First-principles data

Q: What does r²SCAN give for triclinic La<sub>4</sub>Au<sub>4</sub>O<sub>11</sub>(OH) in P1?
A: The magnetic moment is 0.00 μB per atom.

Task: estimate the r²SCAN result for K3Ta3O6(BO3)2 in P-62m.
Answer: magnetic moment 0.00 μB per atom